Within r2SCAN+rVV10, Co$_{2}$ClI$_{5}$ (Amm2) is found to have a mass density of 5.277 g cm⁻³, a mean nearest-neighbor separation of 2.475 angstrom, a unit-cell parameter a of 6.241 angstrom, a b of 11.83 angstrom, a c of 6.717 angstrom and a mean first-shell distance at the Co site of 2.282 angstrom.
Within r²SCAN, MgZrRuRh (P$\bar{4}$2m) is found to have a mass density of 8.252 g cm⁻³, a mean nearest-neighbor separation of 2.740 angstrom, a unit-cell parameter a of 6.389 angstrom and a c of 6.301 angstrom.
Within rev-vdW-DF2, H$_{3}$CdSCl$_{3}$ (Pm) is found to have a mass density of 2.931 g cm⁻³, a mean nearest-neighbor separation of 1.928 angstrom, a unit-cell parameter a of 5.166 angstrom, a b of 5.191 angstrom, a c of 5.364 angstrom and a cell angle beta (conventional cell) of 91.23 °.
B2 NiMn (Pm$\bar{3}$m) ([001] axis strained uniaxially by -1%) was studied in PBEsol, where its mass density equals 7.984 g cm⁻³, its mean nearest-neighbor separation equals 2.485 angstrom, its minimum first-shell coordination distance d$_{min}$ of Mn equals 2.485 angstrom, its distance from Mn to its farthest first-shell neighbor equals 2.485 angstrom and its strain averaged over the two transverse directions equals 0.515 %.
Ag$_{2}$Cu$_{3}$In$_{5}$ (P3m1) was studied in PBEsol, where its mass density equals 8.540 g cm⁻³, its mean nearest-neighbor separation equals 2.755 angstrom, its unit-cell parameter a equals 3.154 angstrom, its c equals 22.12 angstrom and its average nearest-neighbor distance at the 6-coordinate Ag site equals 2.941 angstrom.
Within rVV10, B$_{2}$Sb$_{4}$N$_{3}$P$_{3}$ (P3m1) is found to have a mass density of 4.901 g cm⁻³, a mean nearest-neighbor separation of 2.180 angstrom, a unit-cell parameter a of 3.470 angstrom, a c of 20.91 angstrom and a mean first-shell distance at the B site of 2.156 angstrom.
La$_{3}$Ni$_{2}$ (I4/mmm) was studied in PBEsol, where its mass density equals 7.334 g cm⁻³, its mean nearest-neighbor separation equals 2.966 angstrom, its unit-cell parameter a equals 3.505 angstrom, its c equals 19.69 angstrom and its average nearest-neighbor distance at the 8-coordinate Ni site equals 2.997 angstrom.
TiCo7 (Fm-3m) (-0.75% biaxial strain in the (001) plane) was studied in PBEsol, where its mass density equals 8.970 g cm⁻³, its mean nearest-neighbor separation equals 2.456 angstrom, its minimum first-shell coordination distance d$_{min}$ of Ti equals 2.456 angstrom, its distance from Ti to its farthest first-shell neighbor equals 2.477 angstrom and its (001) out-of-plane strain equals 0.901 %.
Within r2SCAN+rVV10, PbSrSbBr (R3m) is found to have a mass density of 5.796 g cm⁻³, a mean nearest-neighbor separation of 3.079 angstrom, a unit-cell parameter a of 4.557 angstrom, a c of 23.73 angstrom and an average nearest-neighbor distance at the 6-coordinate Sb site of 3.178 angstrom.
Cu$_{3}$SbS$_{4}$ (Amm2) (Imm2 ordered phase) was studied in r²SCAN (remark: doubtful: a label or description may not fit the structure that was computed), where its mass density equals 4.908 g cm⁻³ and its mean nearest-neighbor separation equals 2.300 angstrom. When Cu3SbS4 (famatinite, I-42m) is measured, the density is 4.52 g/cm³.
BeMn$_{4}$Se$_{3}$Te$_{2}$ (Imm2) was studied in r²SCAN (remark: not the ground state), where its mass density equals 4.531 g cm⁻³, its mean nearest-neighbor separation equals 2.548 angstrom, its unit-cell parameter a equals 4.140 angstrom, its b equals 4.199 angstrom, its c equals 30.40 angstrom and its average nearest-neighbor distance at the 4-coordinate Mn site equals 2.623 angstrom.
Cu$_{2}$HgGeTe$_{4}$ (Aem2) was studied in r²SCAN, where its mass density equals 6.528 g cm⁻³, its mean nearest-neighbor separation equals 2.589 angstrom, its unit-cell parameter a equals 8.663 angstrom, its b equals 8.787 angstrom and its c equals 12.17 angstrom. Experimentally, Cu2HgGeTe4 (tetragonal, I-42m) has a density of 6.743 g/cm³ (calculated from X-ray cell).
Sc2In3YN6 (P3m1) was studied in r²SCAN, where its mass density equals 6.676 g cm⁻³, its mean nearest-neighbor separation equals 2.316 angstrom, its unit-cell parameter a equals 3.310 angstrom, its c equals 15.92 angstrom and its average nearest-neighbor distance at the 6-coordinate Y site equals 2.363 angstrom.
Within r2SCAN+D3(BJ), Ga2Al3B3P8 (P-6m2) is found to have a mass density of 3.068 g cm⁻³, a mean nearest-neighbor separation of 2.177 angstrom, a unit-cell parameter a of 3.513 angstrom, a c of 25.35 angstrom and an average nearest-neighbor distance at the 3-coordinate P site of 2.199 angstrom.
Hg2SnSiP4 (I-4) was studied in r²SCAN, where its mass density equals 6.004 g cm⁻³, its mean nearest-neighbor separation equals 2.368 angstrom, its unit-cell parameter a equals 5.781 angstrom, its c equals 11.12 angstrom and its average nearest-neighbor distance at the 4-coordinate Sn site equals 2.521 angstrom.
SC16 GaAs (Pa$\bar{3}$) ([110] axis strained uniaxially by -1%) was studied in r²SCAN, where its mass density equals 5.729 g cm⁻³, its mean nearest-neighbor separation equals 2.411 angstrom, its minimum first-shell coordination distance d$_{min}$ of As equals 2.410 angstrom, its distance from As to its farthest first-shell neighbor equals 2.510 angstrom and its strain averaged over the two transverse directions equals 0.216 %. Measurements on unstrained GaAs (zincblende, F-43m) find a density of 5.31 g/cm³ (300 K).